First-principles data

Within r2SCAN+SOC, a neutral H interstitial in Zr5C3N2 in R-3m (40-atom cell, from the pure elements) (remark: doubtful: it includes the strain energy of another functional's geometry) is found to have a formation energy of 1.1 eV.
Within r2SCAN, neutral Rh on the Ru site (Rh_Ru) (site 3 of 3) in tetragonal Y2Ru3RhSi4 in P-4m2 (30-atom simulation cell, with respect to the elemental phases) is found to have a formation energy of -0.5 eV.
A neutral Zn vacancy (V_Zn) (6-fold site) in triclinic LaAu9Zn3 in P-1 (26-atom simulation cell, with respect to the elemental phases) was studied in PBEsol, where its formation energy equals 0.9 eV.
A neutral S vacancy (V_S) (site 1 of 3) in trigonal HfPt2S3Se3 in P3m1 (36-atom simulation cell, with respect to the elemental phases) was studied in r2SCAN-L (remark: doubtful: it includes the strain energy of another functional's geometry), where its formation energy equals 2.0 eV.
A neutral Sc-on-Pd antisite in Sc2Pd2Sn in R-3m (35-atom cell, from the pure elements) was studied in r2SCAN, where its formation energy equals 1.7 eV.
Neutral H in an interstitial position (H_i) in rhombohedral TlYbS2 in R-3m (28-atom simulation cell, with respect to the elemental phases) was studied in TM (remark: doubtful: it includes the strain energy of another functional's geometry), where its formation energy equals 1.6 eV.
Within SevenNet-0+D3(BJ) (machine-learned potential), a neutral As-on-Cu antisite in BaCuAsS4 in I-4 (28-atom cell, from the pure elements) is found to have a formation energy of -0.9 eV.
A neutral N vacancy (V_N) (site 8 of 8) in trigonal InGa4Al3N8 in P3m1 (48-atom simulation cell, with respect to the elemental phases) was studied in WC (remark: doubtful: it includes the strain energy of another functional's geometry), where its formation energy equals 5.4 eV.
A neutral Ni vacancy (V_Ni) (site 2 of 4) in monoclinic Ir3PtNi4Si8 in Pm (32-atom simulation cell, with respect to the elemental phases) was studied in PBEsol, where its formation energy equals 2.5 eV.
Within r2SCAN, neutral Mo on the Ni site (Mo_Ni) in tetragonal MoRu2Ni in P4/mmm (32-atom simulation cell, with respect to the elemental phases) is found to have a formation energy of 0.8 eV.
Within HSE06, a neutral Si vacancy (V_Si) in cubic Ca3Ni4Si4 in I-43m (33-atom simulation cell, with respect to the elemental phases) (remark: doubtful: it includes the strain energy of another functional's geometry) is found to have a formation energy of 1.1 eV.
A neutral Hf-on-Co antisite in HfCoIn5 in P4/mmm (28-atom cell, from the pure elements) was studied in HSE06 (remark: doubtful: it includes the strain energy of another functional's geometry), where its formation energy equals 1.2 eV.